Compound  Space group  Case  Functional  Result
BaAgIn2Ge  Imm2  -  DFT (r2SCAN)  mean Ba Bader volume 28.0 Å^3; mean Ag Bader volume 24.5 Å^3; mean In Bader volume 26.2 Å^3; mean Ge Bader volume 26.8 Å^3
C2 Co1 Np1  Amm2, orthorhombic  -  DFT (r2SCAN)  D(EF) with spin-orbit interaction 0.51 per eV per atom
δ-zinc dicyanoaurate  -  -  DFT (r2SCAN)  E_hull 281 meV/atom; E_coh per atom 5.04 eV atom⁻¹; volumetric mass density 4.52 g cm⁻³; formation energy E_f calculated with spin–orbit coupling (SOC) 0.224 eV atom⁻¹
post-aragonite barium carbonate  -  -  DFT (r2SCAN)  effective electron mass in the b direction 1.8 m0; electron effective mass along c 2.0 m0; electron effective mass along [100] 2.2 m0
Ca1 Cu9 Mg2  P63/mmc, hexagonal  -  DFT (r2SCAN)  product of resistivity and electron mean free path along the least favourable axis 15.9 ×10⁻¹⁶ Ω m²
Pd8ZnSb2  Immm  121Sb Mössbauer spectrum  DFT (r2SCAN)  δ(Sb) relative to InSb 1.87 mm/s; Sb Mössbauer quadrupole coupling constant e²qQ 1.44 mm/s; Vzz at the Sb nucleus -3.28 ×10²¹ V/m²; (Vxx − Vyy)/Vzz at the Sb site 0.02
Fe1 O12 P3 V2  P-1, triclinic  -  r²SCAN+U  depth of the other spin channel's band edge below the valence band maximum 0.61 eV; opposite-spin conduction band edge above the CBM 1.03 eV
Cl1 F1 I1 La1  R3m, rhombohedral  -  r²SCAN+rVV10  average volume per atom 27.5 Å^3/atom
C1 Sr1 Zn1  C2/m, monoclinic  -  DFT (r2SCAN)  Vzz at the Sr nucleus -5.23 ×10²¹ V/m²; (Vxx − Vyy)/Vzz at the Sr site 0.51; absolute value of the nuclear quadrupole coupling constant of strontium 38.6 MHz; highest zero-field quadrupole resonance frequency of the Sr nuclei 6.29 MHz; Vzz at the Zn nucleus 1.72 ×10²¹ V/m²; (Vxx − Vyy)/Vzz at the Zn site 0.88
Au1 Cl2 Fr3  Immm, orthorhombic  -  r²SCAN+rVV10  mean Fr Bader volume 44.8 Å^3; mean Au Bader volume 48.6 Å^3; mean Cl Bader volume 39.7 Å^3
Co1 Mn1 Rh6  P4/mmm, tetragonal  -  hybrid DFT (HSE06)  theoretical energy gap 0.00 eV
Bi3 O7 Sc1  C2221, orthorhombic  -  DFT (r2SCAN)  n(Bi 6s) per atom summed over filled states 1.6; bismuth 6s band centre (filled states only, Fermi level at zero) -9.04 eV; n(Bi 6p) per atom summed over filled states 1.2; bismuth 6p band centre (filled states only, Fermi level at zero) -4.57 eV; n(Sc 3d) per atom summed over filled states 1.1; scandium 3d band centre (filled states only, Fermi level at zero) -3.28 eV
Ca2 Cu1 Ge4 Pd3  P-4m2, tetragonal  -  DFT (r2SCAN)  n(Ge 4p) per atom summed over filled states 3.1; germanium 4p band centre (filled states only, Fermi level at zero) -3.17 eV
Ir1 Ni2 Pt3  Cmmm, orthorhombic  -  DFT (r2SCAN)  enthalpy of formation -0.03 eV atom⁻¹
Ba1 C2 F2 O6 Pb2  R-3m, rhombohedral  -  r²SCAN+rVV10  electron density-of-states effective mass 6.1 m0; NC (300 K) 3.8e+20 per cm³; CB1–CB2 separation 0.62 eV; hole effective mass mp* 1.4 m0; valence band DOS mass 12 m0; effective DOS Nv (T = 300 K) 1e+21 per cm³
Ni1 S1 Se1  P213, cubic  -  hybrid DFT (HSE06)  theoretical smallest valence-to-conduction band separation at the same k-point 2.04 eV